Simulation summary

Q: What does DFT-PBEsol give for the band of the Al-O stretch of O bonded to two Al and Ru (mixed with the bend of CH bonded to two C and Ru; one mode per cell) at the reacting site after the step O-H* + Ru(EtCp)2 → O-Ru(EtCp)* + EtCpH on α-Al2O3(0001) (hydroxylated, bridging OH: 15.3 nm⁻²) (1.4 nm² cell) (remark: not checked against measurements; the product may have lower forms)?
A: The infrared intensity (per cell, field normal to the surface) is 54 km/mol.

Task: estimate the DFT-r2SCAN result for an O atom (bonded to 2 In and 1 Zn; 2.76 Å from the defect) at an O vacancy holding two H (charge +2; as one H on metal and a hydroxyl; the missing O was bonded to 1 In, 1 Ga and 1 Zn; nearest metals Ga at 1.7 Å, In at 2.3 Å, Zn at 2.4 Å, In at 3.3 Å and Zn at 3.4 Å) in a-In–Ga–Zn–O with cation ratio In:Ga:Zn = 2:1:2 (remark: not checked against measurements; a learned potential made the glass; without the cell's charged background, about 0.2 eV higher per unit of positive charge; with the core hole its sign may differ).
Answer: initial-state O 1s binding-energy shift (relative to its element's mean in the defect-free film) -0.07 eV and initial-state O 1s binding-energy shift (relative to the same atom without the defect) -0.18 eV

Task: estimate the DD-PBE0 on HSE06 geometries result for Pt replacing Ga in gallium arsenide (GaAs) (charge +1, spin 1, about Cs symmetry, nucleus: As with 4 Ga at 2.45 to 2.46 Å, 6.16 Å from the atom with the most spin, mean of 2 alike) (remark: the ground state is unsure; sensitive to the k-mesh).
Answer: net spin on the atom (in its Voronoi cell) 0.026 electrons

Task: estimate the r2SCAN-D4/SMD//B3LYP-D4 result for the aqueous cleavage of the Si-N bond of Si(OSi(OH)3)(OH)2-NHSiH3 (a cluster model of nitride with silica on it) by water (helped by NH3) (3 further explicit waters, etchant at 1 mol/L, associative path) (remark: this method missed its lab check; in ωB97M-V/SMD it lies below a neighboring minimum, so is no barrier from that side).
Answer: Gibbs energy of the third transition state relative to the separated reactants (Si-N breaks, 25 °C) 10.3 kJ/mol

Task: estimate the DFT-PBEsol result for the band of the rock of CH3 bonded to Al (the lower in wavenumber of 2 such; 2 modes per cell) at the reacting site after the step Hf-O-H* + AlMe3 → Hf-O-AlMe2* + CH4 (earlier: HfCl4 binds at O-H and loses Cl as HCl, then H2O replaces the grafted group's Cl with OH, releasing HCl (three times)) on (101)-oriented alpha-cristobalite SiO2 with 4.9 Q3 Si-OH surface sites per nm² (1.6 nm² cell) (remark: not checked against measurements; the product may have lower forms; rough, from few k-points).
Answer: infrared intensity (per cell, summed over both in-plane directions) 140 km/mol

Q: What does r2SCAN with a full core hole give for the mean spectrum of 8 random O atoms in amorphous InGaZnO4 of low density (5.24 g/cm³) (defect-free, quenched sample 7, 1 eV broadening, energy scale calibrated to ZnO's measured peak) (remark: not checked against measurements; a learned potential made the glass)?
A: The peak cross-section of the O K-edge absorption (the only peak) is 1.02 Mb.

Task: estimate the DFT-r2SCAN result for the Ti–Ba complex (Ti_{Hf}–Ba_{Hf}) in m-hafnium oxide (charge -2) (remark: such values missed their lab check).
Answer: initial-state O 1s binding-energy shift from the perfect crystal (one atom 4.4 Å from the defect's centre) -0.82 eV and initial-state O 1s binding-energy shift from the perfect crystal (one atom 5.1 Å from the defect's centre) -0.59 eV

Q: What does r2SCAN+rVV10 give for GaN(10-10) with one OH on each top Ga and one H on each top N, after adsorption of 1.0 HCl per nm² (0.99 nm² cell) (remark: a rebuilt layer, which a real surface needn't reach)?
A: The mean Bader charge before the modification (lifted surface N bonded to 1 H of the added atoms) is -1.51 e and the mean Bader charge after the modification (lifted surface N bonded to 1 H of the added atoms) is -1.13 e.

Task: estimate the r2SCAN on r2SCAN+rVV10 geometries result for an F atom (bonded to Xe) of intact adsorbed XeF2 on pristine (-111) facet of m-ZrO2 (coverage 0.75 per nm²) (remark: at best metastable, as a reacted form is lower; less sure, as electrons probably drifted into a level that the hole pulls down).
Answer: Bader charge of F (with the core hole, counting its charge) 0.04 e and adsorbate's gain of Bader electrons with the core hole (which overstates the charge transfer) 0.49

Q: What does harmonic transition-state theory on r2SCAN+rVV10//rev-vdW-DF2 give for the reaction H2O* → OH* + H* on Ru(0001) precovered with 0.6 cymene per nm² (1.59 nm² cell, cymene: p-cymene) (remark: the same calculation in rev-vdW-DF2 missed its lab check on clean surfaces' barriers; any barrier to entering the layer is left out)?
A: The log10 of the reaction probability per collision from the gas (300 °C, if the layer doesn't block it) is -1.5.

Task: estimate the optB88-vdW//rev-vdW-DF2 result for the reaction SiHI2* → SiHI* + I* on Si/Ti-terminated Ti5Si3(0001) (remark: the same calculation in rev-vdW-DF2 missed its lab check; the program warned about an electronic state; further bonds break past the saddle).
Answer: activation barrier from the adsorbed reactant 0.84 eV

Q: What does DFT-r2SCAN give for an O atom (bonded to 2 In and 2 Zn; 3.94 Å from the defect) at interstitial H (charge +1; as a hydroxyl; nearest metals Zn at 2.3 Å, Zn at 2.4 Å, In at 2.5 Å, In at 2.7 Å and Zn at 2.9 Å) in amorphous In-Zn oxide (In:Zn = 1:5) (remark: such values missed their lab check; a learned potential made the glass)?
A: The quadrupole coupling C_Q of ¹⁷O is 2.34 MHz and the field-gradient asymmetry η is 0.14.